DFT results

| crystal | symmetry | system | method | remark | relative energy E_rel (reference: Cmmm ordering) [meV atom⁻¹] |
|---|---|---|---|---|---|
| CsCl-type WTa | - | - | EAM (force field) | - | 27.02 |
| W2TeO9 | Imma | Imma order with 44% unlike pairs | HSEsol | doubtful: it includes the strain energy of another functional's geometry | -8.035 |